| Formula | Case | Theory | Remark | log10 of the unblocked reaction probability per gas-surface encounter at 300 °C (no blocking by the layer) |
|---|---|---|---|---|
| reaction Ir(C2H4)2(Cp)* → Ir(C2H4)2* + (Cp)* on Ir(211) precovered with 1.6 (Cp) per nm² | 1.82 nm² surface supercell | harmonic transition-state theory on RPBE//rev-vdW-DF2 | the barrier may be too high, as the path starts above the reactants' lowest state; the saddle has no imaginary mode on a rigid slab; may be too fast, as any rise to the separated fragments isn't counted | -13.6 |